Q: What does HSE give for orthorhombic Al<sub>2</sub>AuMgPt<sub>2</sub>Zr<sub>3</sub> (space group Amm2)?
A: The enthalpy of formation is -0.92 eV/atom.

Q: What does HSE give for tetragonal Al<sub>4</sub>Co<sub>3</sub>Ru (space group P4/mmm)?
A: The enthalpy of formation is -0.55 eV/atom.

Q: What does HSE give for tetragonal CaNiPb (space group P4/nmm)?
A: The enthalpy of formation is -0.31 eV/atom.

Q: What does r2SCAN-L give for tetragonal ordered CuS<sub>0.5</sub>Te<sub>0.5</sub> (space group P-4m2)?
A: The enthalpy of formation is -0.19 eV/atom.

Q: What does SevenNet-0+D3(BJ) (machine-learned potential) give for Rb2AgTlI4 (space group P2/m)?
A: The enthalpy of formation is -1.18 eV/atom.

Task: estimate the LDA result for monoclinic Cs<sub>2</sub>I<sub>2</sub>OS<sub>5</sub> (space group Cm) (remark: doubtful: it includes the strain energy of another functional's geometry).
Answer: enthalpy of formation -0.37 eV/atom

Task: estimate the PET-OMat-S (machine-learned potential) result for hexagonal Ag<sub>6</sub>AlGa<sub>3</sub>Sr<sub>2</sub> (space group P-6m2).
Answer: enthalpy of formation -0.26 eV/atom

Q: What does MACE-MPA-0 (machine-learned potential) give for rhombohedral Mo<sub>4</sub>Ta<sub>3</sub> (space group R3m)?
A: The enthalpy of formation is -0.14 eV/atom.

Task: estimate the r2SCAN+rVV10 result for tetragonal Ag<sub>4</sub>LaMg<sub>2</sub> (space group I4/mmm).
Answer: enthalpy of formation -0.27 eV/atom

Task: estimate the GGA-PBEsol result for trigonal BaLaSn<sub>2</sub>Zn<sub>2</sub> (space group P-3m1).
Answer: enthalpy of formation -0.61 eV/atom

Q: What does LDA give for inverse perovskite InLa<sub>3</sub>O?
A: The enthalpy of formation is -1.62 eV/atom.

Task: estimate the PET-OMAD-S (machine-learned potential) result for trigonal Al<sub>2</sub>C<sub>2</sub>Ca (space group P-3m1).
Answer: enthalpy of formation -0.25 eV/atom

Q: What does rVV10 give for Si3H12GaN (space group R3m)?
A: The enthalpy of formation is -0.06 eV/atom.

Q: What does rMS-RPBEl give for CsLuSe2 (space group P63/mmc)?
A: The enthalpy of formation is -1.64 eV/atom.

Task: estimate the GGA-PBEsol result for orthorhombic AuBaSn (space group Imm2).
Answer: enthalpy of formation -0.76 eV/atom

Q: What does rev-vdW-DF2 give for Mo2TiTe6 (space group C2/m)?
A: The enthalpy of formation is -0.30 eV/atom.

Task: estimate the r²SCAN result for tetragonal lithium zinc phosphide (space group P4/nmm).
Answer: enthalpy of formation -0.57 eV/atom

Q: What does PET-OMat-S (machine-learned potential) give for hexagonal ordered NaSe<sub>0.5</sub>S<sub>0.5</sub> (space group P6<sub>3</sub>mc)?
A: The enthalpy of formation is -0.83 eV/atom.

Q: What does r2SCAN+rVV10 give for orthorhombic Au<sub>2</sub>CuMg<sub>3</sub> (space group Cmmm)?
A: The enthalpy of formation is -0.40 eV/atom.

Task: estimate the r2SCAN+rVV10 result for Mg2AsPSe6 (space group R3).
Answer: enthalpy of formation -0.67 eV/atom

Task: estimate the GGA-PBEsol result for rhombohedral Be<sub>2</sub>Cd<sub>3</sub>S<sub>3</sub>Se<sub>2</sub> (space group R3m).
Answer: enthalpy of formation -0.61 eV/atom

Q: What does MACE-MPA-0 (machine-learned potential) give for monoclinic As<sub>4</sub>B<sub>3</sub>In (space group Cm)?
A: The enthalpy of formation is 0.20 eV/atom.

Q: What does LDA give for orthorhombic ordered Zr<sub>1.5</sub>Ti<sub>1.5</sub>Te<sub>2</sub> (space group Amm2) (remark: doubtful: it includes the strain energy of another functional's geometry)?
A: The enthalpy of formation is -0.63 eV/atom.

Q: What does HSE give for tetragonal CaGa<sub>2</sub>PdZn (space group I-4m2) (remark: doubtful: it includes the strain energy of another functional's geometry)?
A: The enthalpy of formation is -0.56 eV/atom.